First-principles data

NbAuGa (space group P63/mmc)
functional: PET-MAD-S 1.6 (machine-learned potential)
remark: without LO-TO splitting
highest-frequency Γ mode without LO–TO splitting: 213 cm-1